DFT results

Hf4PN3 (P6_3/mmc, hexagonal)
functional: DFT (r2SCAN)
theoretical E_g^SOC: 0.00 eV

SrPtSb (P-6m2)
functional: r2SCAN+rVV10
theoretical E_g^SOC: 0.00 eV

Sr2Au3Al4Sn (P-4m2)
functional: DFT (r2SCAN)
theoretical E_g^SOC: 0.00 eV

Ca4AlTi3Si4O19F (P-1, triclinic)
functional: hybrid DFT (HSE06)
theoretical E_g^SOC: 4.76 eV

CaAuInAl (Cmc2_1, orthorhombic)
functional: DFT (r2SCAN)
theoretical E_g^SOC: 0.00 eV

La12SnGe4S28 (P1, triclinic)
functional: hybrid DFT (HSE06)
theoretical E_g^SOC: 2.36 eV

Ti5Sn2 (C2/m, monoclinic)
functional: DFT (r2SCAN)
theoretical E_g^SOC: 0.00 eV

VFeCoSn (F-43m)
functional: DFT (r2SCAN)
theoretical E_g^SOC: 0.00 eV

NpIr5P2 (Immm, orthorhombic)
functional: DFT (r2SCAN)
theoretical E_g^SOC: 0.00 eV

K3Tl2O4 (C2/c, monoclinic)
functional: DFT (r2SCAN)
theoretical E_g^SOC: 0.00 eV

Sc2ZrAu3 (P2/m, monoclinic)
functional: DFT (r2SCAN)
theoretical E_g^SOC: 0.00 eV

Ta4ZnC2P (P-6m2, hexagonal)
functional: DFT (r2SCAN)
theoretical E_g^SOC: 0.00 eV